Computed values

When ordered Hg$_{0.375}$Zn$_{0.625}$S$_{0.75}$Se$_{0.25}$ (P3m1) is calculated with r2SCAN meta-GGA (remark: doubtful: the gap is so narrow that the bands may be inverted), the effective mass of electrons is 0.08 m_e.

When C$_{14}$H$_{14}$I$_{2}$N$_{2}$OZn (P$\bar{1}$) is calculated with DFT-LDA (remark: doubtful), the effective mass of electrons is 5.72 m_e.